Calculations on Ti substituting for Sn in SnSb2Te4 (R-3m) (1 in 4) with r²SCAN+rVV10 yield a maximum local spin moment of 1.477 Bohr magnetons.
With PBEsol, we obtain for monoclinic VMgO<sub>2</sub> (C2/m, #12) a maximum local spin moment of 1.944 Bohr magnetons.